Computed values

orthorhombic magnesium nickel platinum oxide (MgNiPt$_2$O$_6$) (space group Cmmm, orthorhombic) | r2SCAN+U | highest phonon frequency: 759 cm-1 | highest longitudinal phonon frequency at gamma: 757 cm-1 | mean phonon frequency: 417 cm-1 | Debye temperature of the mean phonon frequency: 800 K | widest phonon gap: 0 cm-1 | zero point energy: 77.6 meV/atom
trigonal barium calcium arsenide (BaCa$_2$As$_2$) (space group P$\bar{3}$m1, trigonal) | r2SCAN+rVV10 | highest phonon frequency: 242 cm-1 | highest longitudinal phonon frequency at gamma: 242 cm-1 | mean phonon frequency: 136 cm-1 | Debye temperature of the mean phonon frequency: 262 K | widest phonon gap: 0 cm-1 | zero point energy: 25.4 meV/atom
ZnAl2SiO6 (space group C2/c) | DFT (r2SCAN) | highest phonon frequency: 1228 cm-1 | highest longitudinal phonon frequency at gamma: 1228 cm-1 | mean phonon frequency: 479 cm-1 | Debye temperature of the mean phonon frequency: 918 K | widest phonon gap: 98 cm-1 | zero point energy: 89.0 meV/atom
triclinic cesium tin selenide (CsSnSe$_3$) (space group P$\bar{1}$, triclinic) | r2SCAN+rVV10 | highest phonon frequency: 258 cm-1 | highest longitudinal phonon frequency at gamma: 258 cm-1 | mean phonon frequency: 115 cm-1 | Debye temperature of the mean phonon frequency: 221 K | widest phonon gap: 20 cm-1 | zero point energy: 21.4 meV/atom
tetragonal strontium iridium germanide (SrIr$_2$Ge$_2$) (space group I4/mmm, tetragonal) | DFT (r2SCAN) | highest phonon frequency: 247 cm-1 | mean phonon frequency: 157 cm-1 | Debye temperature of the mean phonon frequency: 301 K | widest phonon gap: 69 cm-1 | zero point energy: 29.1 meV/atom | isochoric specific heat at 298 K: 0.191 J/(g K)
monoclinic S2 Sb1 (space group C2/m, monoclinic) | r2SCAN+rVV10 | highest phonon frequency: 482 cm-1 | mean phonon frequency: 186 cm-1 | Debye temperature of the mean phonon frequency: 357 K | widest phonon gap: 129 cm-1 | zero point energy: 34.6 meV/atom | isochoric specific heat at 298 K: 0.370 J/(g K)
trigonal F2 Ni1 O6 S2 (space group P$\bar{3}$, trigonal) | r2SCAN+U+rVV10 | highest phonon frequency: 1349 cm-1 | highest longitudinal phonon frequency at gamma: 1349 cm-1 | mean phonon frequency: 505 cm-1 | Debye temperature of the mean phonon frequency: 969 K | widest phonon gap: 224 cm-1 | zero point energy: 93.9 meV/atom
As2O5 (space group P41212) | DFT (r2SCAN) | highest phonon frequency: 971 cm-1 | mean phonon frequency: 452 cm-1 | Debye temperature of the mean phonon frequency: 868 K | widest phonon gap: 59 cm-1 | zero point energy: 84.1 meV/atom | isochoric specific heat at 298 K: 0.514 J/(g K) [lab value: As2O5 (P212121): Debye temperature = 240 K (measured at about half the Debye temperature)]